crystal, system, method, remark, result
hexagonal Pt2B(0001)/hexagonal SrAs(10-10), -, r2SCAN+rVV10 with HSE06 band edges, this method failed a lab check: a barrier's change between two metals on one substrate, Φ_Bn 0.04 eV; Φ_Bp 0.53 eV
tetragonal titanium aluminide (110)/rhombohedral KErS2(0001) interface, -, r2SCAN+rVV10, -, minimum atom–atom distance between film and substrate 3.62 Å; interface dipole (ID) 2.19 eV
amorphous Hf0.7Tb0.3O1.85/gallium nitride, -, r2SCAN, a learned potential made the glass, gate dielectric density 8.732 g cm⁻³; insulator's high-frequency relative permittivity ε_∞ 4.046
Pm-3m CoGa(110) on Pm-3m Mg3NF3(100), -, r2SCAN+rVV10, this method failed a lab check: work of separation, work of interfacial separation 0.95 J m⁻²
β-Al0.75In0.25GaO3/β-AlGaO3 on β-Ga2O3(−201), -, a dielectric-dependent hybrid+SOC, -, conduction band discontinuity ΔE_c (positive if higher in the second layer) 0.289 eV; theoretical band gap E_g of the first layer 5.527 eV; theoretical band gap E_g of the second layer 6.054 eV
hexagonal tantalum disulfide (0001)/triclinic HZO(101) [baddeleyite (-101)] interface, -, r2SCAN+rVV10, -, minimum atom–atom distance between film and substrate 1.62 Å; interface dipole (ID) 0.71 eV
YRh/zinc oxide (10-10), -, r2SCAN, -, interfacial energy γ -2.44 J m⁻²
hexagonal titanium diboride (0001)/orthorhombic BaB2Se6(001) interface, -, r2SCAN+rVV10, -, minimum atom–atom distance between film and substrate 2.40 Å; interface dipole (ID) 1.07 eV
cubic osmium monosilicide (110)/cubic sodium selenide (110) interface, -, r2SCAN+rVV10, -, work of interfacial separation 1.12 J m⁻²; minimum atom–atom distance between film and substrate 2.39 Å; interface dipole (ID) 3.23 eV
β-MoTe2(001)/hexagonal tungsten disulfide (0001) interface, -, r2SCAN+rVV10, -, minimum atom–atom distance between film and substrate 3.58 Å; interface dipole (ID) -0.05 eV
tetragonal InGaAs2(100) [zincblende (110)] on top of cubic beryllium sulfide (110), -, r2SCAN+rVV10 with HSE06 band edges, -, valence band discontinuity ΔE_v (positive if higher in the film) 1.71 eV; conduction band discontinuity ΔE_c (positive if higher in the film) -1.81 eV
P-6m2 ZrTe(10-10) on Pbam PbZrO3(001), -, r2SCAN+rVV10 with HSE06 band edges, this method failed a lab check: a barrier's change between two metals on one substrate, Φ_Bn 2.30 eV; Φ_Bp 1.24 eV
erbium/boron arsenide (001), -, r2SCAN with HSE06 band edges, this method failed a lab check: a barrier's change between two contacts on one III–V crystal; this method failed a lab check: a barrier's change between two nitrides or other such compounds on Si or Ge; 4f levels left out, Φ_Bn 1.05 eV; Φ_Bp 0.71 eV
As in place of Si at the interface of CoSi2(110) on Si(110), 1.59×10¹⁴ per cm², r2SCAN, the contact is strongly strained; an idealized interface; this method failed its lab check, "E(Co site, bulk CoSi2) − E(main interface site) 0.90 eV"
tetragonal Ga2AsP(100) [zincblende (110)] on top of tetragonal AlGaAs2(100) [zincblende (110)], -, HSE06, not checked against measurements, valence band discontinuity ΔE_v (positive if higher in the film) 0.04 eV; conduction band discontinuity ΔE_c (positive if higher in the film) 0.04 eV
"hafnium disilicide/silicon(111), with P segregated at the interface", -, r2SCAN, -, interfacial energy γ 0.96 J m⁻²
"tetragonal InGaAs2(112) [zincblende (110)] on top of chalcopyrite copper aluminum ditelluride (110), coincidence cell 2", -, r2SCAN+rVV10 with HSE06 band edges, not checked against measurements, valence band discontinuity ΔE_v (positive if higher in the film) 0.14 eV; conduction band discontinuity ΔE_c (positive if higher in the film) -1.41 eV
tetragonal Cu2CdSiTe4(001) on top of tetragonal InGaSb2(001) [zincblende (100)], -, r2SCAN+rVV10 with HSE06 band edges, -, valence band discontinuity ΔE_v (positive if higher in the film) -1.12 eV; conduction band discontinuity ΔE_c (positive if higher in the film) -0.10 eV
Ibam Ba2ZnSb2(110) on I-42d AgGaSe2(101), -, r2SCAN+rVV10 with HSE06 band edges, -, valence band discontinuity ΔE_v (positive if higher in the film) 0.90 eV; conduction band discontinuity ΔE_c (positive if higher in the film) 0.13 eV
tetragonal AlGaAs2(100) [zincblende (110)] on top of ferroelectric orthorhombic hafnium oxide (110), -, r2SCAN+rVV10 with HSE06 band edges, -, valence band discontinuity ΔE_v (positive if higher in the film) 3.57 eV; conduction band discontinuity ΔE_c (positive if higher in the film) -0.72 eV
Pd(111) on MgF2(100) (rutile structure), -, r2SCAN+rVV10 with HSE06 band edges, -, Φ_Bn 3.19 eV
crystalline Ru3Nb on amorphous HfO2 with 4.5 O/nm² between them, -, r2SCAN, a learned potential made the glass, electrode work function (WF) after interface cleavage 5.328 eV; unrelaxed work of adhesion 2.589 J m⁻²
titanium nitride/boron phosphide (001), -, r2SCAN with HSE06 band edges, this method failed a lab check: a barrier's change between two contacts on one III–V crystal; this method failed a lab check: a barrier's change between two nitrides or other such compounds on Si or Ge, Φ_Bn 1.04 eV; Φ_Bp 0.90 eV
P63/mmc Ti2AlC(0001) on P63/mmc Ti3AlC2(0001), -, r2SCAN+rVV10, -, work of interfacial separation 4.70 J m⁻²; minimum atom–atom distance between film and substrate 2.86 Å; contact potential 0.44 eV